Computed values

NbW4MoC6 [P-6m2, hexagonal] by hybrid DFT (HSE06) => computed band gap 0.0 eV
B2 VRu [Pm-3m, cubic], +3% biaxial strain in the (110) plane by rev-vdW-DF2 => computed band gap 0.0 eV [lab value: unstrained VRu (CsCl type, Pm-3m): band gap = 0 eV (a metal, no gap)]
beta-NaFeO2-type magnesium silicon nitride, +2.25% biaxial strain in the (100) plane by HISS => computed band gap 6.2 eV [lab value: unstrained MgSiN2 (Pna21): band gap = 5.6 eV (X-ray emission and absorption)]
SrAgSb [P-6m2, hexagonal] by DFT (LDA) => computed band gap 0.0 eV
ordered Ca0.5Sr0.5SbAs [Pm, monoclinic] by PBEsol+SOC => computed band gap 0.0 eV
CuCl3 [C2/m], -1.2% uniaxial strain along [001] by r2SCAN+D4 => computed band gap 0.8 eV
Mn2CoAl [F-43m], -0.5% uniaxial strain along [001] by hybrid DFT (HSE06) => computed band gap 0.0 eV
2H-YCuO2 [P63/mmc], +2.4% shear strain between [11-20] and [1-100] by DD-r2SCANH+SOC => computed band gap 4.5 eV [lab value: unstrained YCuO2 (phase not stated): optical gap = 3.5 eV]
Co2AgSi2 [P4/mbm, tetragonal], on the lattice of Co2CuSi2 by DFT (PBEsol) => computed band gap 0.0 eV
Pt4Pd3Si [I4/mmm, tetragonal], +2.25% shear strain between [110] and [001] by HSEsol => computed band gap 0.0 eV
thortveitite-type dicobalt diphosphate by r2SCANh => computed band gap 3.3 eV
ordered Rb0.5Cs0.5ScS2 [P-6m2, hexagonal] by DFT (PBEsol) => computed band gap 1.6 eV
NaAlS2 [C2/c, monoclinic] by DD-RSH-CAM => computed band gap 5.6 eV
palladium monotelluride (PdTe) [P42/mmc, tetragonal] by hybrid DFT (HSE06) => computed band gap 0.0 eV [lab value: PdTe (NiAs type, P63/mmc): band gap = 0 eV (a metal, no gap)]
Sc2InAlN4 [Pm], -2% uniaxial strain along [010] by DFT (r2SCAN) => computed band gap 2.4 eV
SrHN [Cmcm, orthorhombic] by DFT (r2SCAN) => computed band gap 1.7 eV